HSE06+D3(BJ) gives zirconium substituting for bismuth (site 2 of 2) in Bi3Se4 (R-3m, rhombohedral) (sublattice concentration 1/12) a substitutional energy of -1.73 eV.
SevenNet-l3i5 (machine-learned potential) gives Mn5V4Nb (P4/mmm, tetragonal) (remark: without LO-TO splitting) a top zone-centre optical mode of 327 cm^-1.
PBEsol gives a neutral selenium vacancy defect (site 3 of 6) in a sheet of In4Se3S (vs. pure elements, 32 atoms/cell) a defect formation energy of 2.09 eV.
HSE06 predicts that the IrSiTe (100) surface (P2_1/c, monoclinic) (11.5 Å thick film) has an average nearest-neighbor distance of 2.432 angstrom, a film thickness (nucleus to nucleus) of 9.958 angstrom and a smallest interatomic separation of 2.294 angstrom.
HSE06 gives Ba2SiSe4 (P2_1/m, monoclinic) an average distance between each Se atom and its closest neighbour of 2.264 angstrom.
LDA predicts that Ga5Co4Mn (P4/mmm, tetragonal) (remark: doubtful: it includes the strain energy of another functional's geometry) has a formation energy per atom of -0.27 eV/atom.
PBEsol gives the (0001) surface of Ca2Pd6Sn (P-3m1) (6.0 Å film) (remark: doubtful) a vacuum work function of 4.53 eV.
HSEsol predicts that the FeSc2Mg (110) surface (P4/mmm, tetragonal) (4.4 Å thick film) has a vacuum work function of 3.33 eV.
PET-OMAD-S (machine-learned potential) gives the (001) surface of V11Pt (Immm) (12.4 Å film) a surface energy σ of 2.86 J/m2.
rMS-RPBEl predicts that the IrSb2 (001) surface (P2_1/c, monoclinic) (9.1 Å thick film) (remark: doubtful: it includes the strain energy of another functional's geometry) has a surface energy σ of 1.03 J/m2.
r2SCAN+D4 predicts that a neutral zinc vacancy defect (site 2 of 2) in Zn4CdMgO6 (P3, trigonal) (36-atom host supercell) has a M_tot per cell of 2 μ_B and a maximum atom-resolved spin moment of 0.325 μ_B.
PBEsol predicts that the Al3ZnSc3Si2 (10-10) surface (P-62m, hexagonal) (11.6 Å thick film) has a surface energy σ of 1.46 J/m2.
r2SCAN+rVV10 predicts that a neutral Sr vacancy in Sr3Rh2Cu (R-3c) (24-atom cell, from the pure elements) has a defect formation energy of 2.31 eV.
HSE06 predicts that the TaTi4N4 (100) surface (I4/m, tetragonal) (13.3 Å thick film) has a calculated VBM–CBM gap of 0.00 eV.
HSE06 gives a 2D sheet of WTe2 (tungsten telluride) (P-6m2, hexagonal) (3 monolayers) an EA of 3.52 eV.
HSE06 gives a neutral oxygen vacancy defect in OsCs3O4 (I4/mmm, tetragonal) (32-atom host supercell) a density of states N(E) averaged over approximately EF ± 0.4 eV of 0.147 states/eV per atom, a spin polarisation in the vicinity of the Fermi level of 68.11 %, a M_tot per cell of 6 μ_B and a maximum atom-resolved spin moment of 0.941 μ_B.